In₄Al₃PAs₆ (space group R3m, rhombohedral), neutral aluminum-on-arsenic antisite (site 3 of 6), relative to the pure elements, supercell of 42 atoms by GGA-PBEsol (remark: doubtful: it relaxed to a cell whose proportions differ from the given one's by over 8%) → defect formation enthalpy ΔH_f 2.59 eV
Pb₂CdSnTe₄ (space group R3m, rhombohedral), neutral cadmium-on-tellurium antisite (next to 3 Cd and 3 Pb), relative to the pure elements, supercell of 32 atoms by HSE (remark: doubtful: it includes the strain energy of another functional's geometry) → defect formation enthalpy ΔH_f 2.21 eV
LaYGaAl (space group F4̄3m, cubic), neutral aluminum vacancy, relative to the pure elements, supercell of 32 atoms by PET-OMat-S (machine-learned potential) → defect formation enthalpy ΔH_f 0.91 eV
Rb₂H₂SeO₂Cl₄ (space group Cmc2₁, orthorhombic), neutral hydrogen interstitial, relative to the pure elements, supercell of 44 atoms by GGA-PBEsol → defect formation enthalpy ΔH_f 0.50 eV
Ta2RuPt (space group I4/mmm), neutral Ta vacancy, 32-atom cell, from the pure elements by HSE (remark: doubtful: it includes the strain energy of another functional's geometry) → defect formation enthalpy ΔH_f 2.47 eV
CoCrFeO₄ (space group Imma, orthorhombic), neutral hydrogen at an interstitial site, relative to the pure elements, supercell of 28 atoms by r²SCAN (remark: not the ground state) → defect formation enthalpy ΔH_f 0.45 eV
Bi2Te3, neutral Bi vacancy (6-fold site) in a sheet, 30-atom cell, Bi-rich by BLYP (remark: doubtful: it includes the strain energy of another functional's geometry) → defect formation enthalpy ΔH_f 2.20 eV
WRuCo2 (space group P4/mmm), neutral W-on-Ru antisite, 32-atom cell, from the pure elements by TM (remark: doubtful: it includes the strain energy of another functional's geometry) → defect formation enthalpy ΔH_f 0.69 eV